The reaction HfCp2Cl2 → C10H9Cl2Hf* + H* (by C-H scission; HfCp2Cl2 = dichlorobis(cyclopentadienyl)hafnium) at a full inhibitor layer of butanethiol (bound by BuSH → C4H9S* + ½ H2; 5.7 per nm²), less one molecule per cell, on clean Ru(0001) (1.57 nm² cell, gas at 10 Pa) was studied in transition-state theory on rev-vdW-DF2//r²SCAN+rVV10 (remark: not checked against measurements; an unconfirmed saddle; with estimated vibrations), where its Arrhenius activation energy of the surface reaction starting from the adsorbed state at 250 °C equals 1.49 eV, its log10[k(250 °C)/s⁻¹] for the adsorbed precursor state reacting equals -2.2, its common logarithm of the rate coefficient for the reverse process (per second) at 250 °C equals 10.1 and its log10 of the probability of reaction per gas-surface collision at 250 °C equals -15.7.
Within r²SCAN with semicore states, an O atom (bonded to 2 In and 1 Ga at 1.85 to 2.18 Å) in amorphous In-Ga-Zn-O (In:Ga:Zn = 2:1:1) (defect-free, quenched sample 5) (remark: such values missed their lab check; a learned potential made the glass) is found to have a ¹⁷O NMR quadrupolar coupling parameter C_Q of 3.64 MHz.
Within PBEsol, rock salt AlN with Mg on 8.33% of the cation sites and O on 8.33% of the anion sites (stress-free, one quasi-random Al44Mg4N44O4 cell) (remark: the same calculation in r2SCAN+rVV10 missed its lab check) is found to have a relative energy with respect to the wurtzite phase of 168.8 meV per formula unit.
Within ωB97M-V//r²SCAN+rVV10, the reaction Ga* + 3 F* + 2 Al(CH3)3(g) → Ga vacancy + GaF(CH3)2(g) + 2 AlF(CH3)2(g) at a top Ga atom (originally bonded to 3 F and 2 O) on surface-fluorinated β-Ga2O3(010), 11.6 F nm⁻² (1.37 nm² cell) (remark: r2SCAN+rVV10 missed its lab check on which materials etch; the surface is metastable, as it has a lower form) is found to have an overall ΔE per removed atom of 2.16 eV.
Within HISS, a Zr vacancy in monoclinic zirconium oxide (net spin 1 μB at charge -1 and 0 μB at charge -2, in a metastable form at charge -1) (remark: one charge is never the lowest (negative U); this method missed its lab check) is found to have a (1−/2−) defect level above the top of the valence band of 2.59 eV and a (1−/2−) defect level below the bottom of the conduction band of 3.55 eV.
gaseous Sn(dmp)2 (dmp: 3-dimethylaminopropyl) was studied in PBE0-D3(BJ), where its d(Sn-C), centre to ligand equals 2.241 Å, its shortest Sn–N bond distance between the central atom and a ligand equals 2.609 Å, its maximum centre–ligand Sn–N bond distance equals 2.637 Å, its intrinsic atomic orbital partial charge on the central tin equals 0.38 e and its Bader charge of the central Sn atom equals 0.85 e.
Within r²SCAN+rVV10, the reaction B-C + H2 → B-H + H-C of one molecule with one B-C bond in Si28B24N54C8H10 model of amorphous SiBCN with 8 at.% hydrogen (at one 1.64 Å bond picked for a low transition state, with the attacked B bonded to 1 N and 2 C, and the leaving C to 2 B and 2 Si at angles of 91°, 117° and 121° to the bond) (remark: the glass is a bond-switching model; other bonds change too; this glass's gap and easiest reactions may be those of defects) is found to have a change in zero-point energy from the isolated gas molecule and empty glass to the transition state of 0.18 eV.
interstitial O in amorphous In-Ga-O with an In/Ga atomic ratio of 1/2 (at a site where it rests at charge 0 as a peroxide ion, with O bonded to Ga at 1.95 Å, In at 2.20 Å, and O bonded to Ga at 2.02 Å, In at 2.17 Å, Fermi level at the conduction band minimum, against ½O2) was studied in r2SCAN (remark: a learned potential made the glass; not checked against measurements, and a related check on crystals missed; one site in one model), where its charged-state formation energy (q = 0) equals 0.13 eV and its charged-state formation energy (q = -2) equals -1.57 eV.